We ran r2SCAN+rVV10 on the reaction Si-O + HF → Si-F + H-O of one molecule with one Si-O bond in phosphosilicate glass with one P to eight Si (modelled as Si32P4O74) (at one 1.61 Å bond picked as typical, with the attacked Si bonded to 4 O, and the leaving O to 2 Si at an angle of 162° to the bond) (remark: this method missed its lab check on reaction energies; the glass is a bond-switching model) and found that its free energy of reaction (each gas at 1 bar, 25 °C) is 0.23 eV, its free energy of reaction (each gas at 1 bar, 400 °C) is 0.81 eV and its free energy of reaction (each gas at 1 bar, 900 °C) is 1.55 eV.
When F_i in a-Ga-Zn-O (Ga:Zn = 1:5) (charge state -1, F⁻ ion bound to Zn (2.01 Å), Zn (2.09 Å) and Zn (2.14 Å)) is calculated with DFT (r2SCAN) (remark: a learned potential made the glass), the highest harmonic wavenumber of the defect's atoms, with the host held is 340 cm-1 and the Bader charge of that F is -0.79 e.
When the gas-phase reaction AsH2(NHMe) → AsH + MeNH2 is calculated with transition-state theory on CCSD(T)//PBE0-D3(BJ) (remark: not checked against measurements; the products need a change of spin), the log10 of the high-pressure rate constant in s⁻¹ (200 °C) is -7.6, the log10 of the high-pressure rate constant in s⁻¹ (300 °C) is -3.9 and the log10 of the high-pressure rate constant in s⁻¹ (400 °C) is -1.3.
When the initial uptake of tetrakis(ethylmethylamido)hafnium after the inhibitor butanal (100 Pa; a layer with a one-molecule gap in each cell wherever it stays) on bare W(110) versus amorphous Si3N4 with 4.3 NH2 and 4.3 NH per nm² (precursor at 10 Pa) is calculated with transition-state theory on r2SCAN+rVV10 (no better than guessing on published processes) (remark: this method missed its lab check on sticking probabilities; first steps on ideal surfaces, not a film's selectivity; one patch of a glass that a learned potential made; the slab has a lower form; this approach missed its lab check on selectivity; uptake on W(110) may be too high), the log10 of the uptake rate on W(110) over that on Si3N4 (150 °C) is -6.3, the log10 of the uptake rate on W(110) over that on Si3N4 (250 °C) is -5.8 and the log10 of the uptake rate on W(110) over that on Si3N4 (350 °C) is -5.2.